When Ca<sub>6</sub>Se<sub>3</sub>TeS<sub>2</sub> (space group C2/m) is calculated with GGA-PBEsol, the E<sub>form</sub> is -2.01 eV atom⁻¹. We ran MACE-MPA-0+D3(BJ) (machine-learned potential) on MgHgZn<sub>3</sub>S<sub>3</sub>Te<sub>2</sub> (space group Cm) and found that its G<sub>H</sub> is 15.94 GPa, its E<sub>Hill</sub> is 43.52 GPa, its Voigt-Reuss-Hill Poisson ratio ν<sub>VRH</sub> is 0.365, its longitudinal wave velocity of the polycrystalline aggregate is 3.779 km/s, its aggregate shear-wave velocity V<sub>S</sub> is 1.744 km/s and its Debye characteristic temperature from elastic data is 201.5 K. When wolframite-type InVO4 (space group P2/c) is calculated with HSE06+BSE, the ground-state direct-exciton binding energy is 0.405 eV, the optical gap (lowest bright exciton) is 2.634 eV and the n at 589 nm including e–h interaction is 2.648. We ran rVV10 on Sb<sub>4</sub>O<sub>4</sub>SeS (space group Pm) and found that its reciprocal of the direction-averaged inverse hole effective mass is 3.081 m_0 and its ω<sub>max</sub>(Γ) of the simulation cell is 551.7 cm-1. When W<sub>2</sub>IrPt (space group Pmm2) is calculated with r2SCAN+SOC, the mean atomic volume is 15.0 Å^3/atom. We ran r²SCAN on IrNiSn<sub>4</sub> (space group R-3m) and found that its density of electronic states g(E) within roughly 0.2 eV on either side of the Fermi level is 0.357 states/eV per atom. We ran r²SCAN on CaYPt<sub>2</sub> (space group P4/mmm) and found that its mean atomic volume is 21.1 Å^3/atom. When Sr<sub>3</sub>Sc<sub>2</sub>O<sub>6</sub> (space group I4/mmm) (under biaxial strain of -2.4% in the (001) plane) is calculated with GGA-PBEsol, the average in-plane stress (tensile positive) is -6.065 GPa. We ran AM05 on WTiZrSnS<sub>8</sub> (space group P-1) and found that its density of electronic states g(E) within roughly 0.4 eV on either side of the Fermi level is 0.359 states/eV per atom. We ran MACE-MPA-0 (machine-learned potential) on RbNaCdO2 (space group C2/m) and found that its E<sub>form</sub> is -1.25 eV atom⁻¹. When Ni<sub>3</sub>AgAu<sub>2</sub>In<sub>6</sub> (space group R-3) is calculated with GGA-PBEsol (remark: without LO-TO splitting), the maximum zone-center phonon frequency (no LO-TO splitting) is 228 cm-1. We ran optB86b-vdW+SOC on VSnS<sub>2</sub>Se<sub>2</sub> (space group P-3m1) (under biaxial strain of -2% in the (0001) plane) and found that its total magnetic moment per atom is 0.17 μ_B/atom.